DFT results

compound; symmetry; theory; shear modulus (Hill average) [GPa]; Young's modulus (Hill average) [GPa]; elastic constant C11 [GPa]; elastic constant C12 [GPa]; elastic constant C13 [GPa]; elastic constant C33 [GPa]
Ba2SrCaSb2; No. 115; HISS; 12.67; 32.95; 44.56; 18.28; 17.52; 51.81
SrAg3Ga; I4mm; PET-OMat-S (machine-learned potential); 10.54; 29.67; 79.10; 28.24; 51.09; 61.81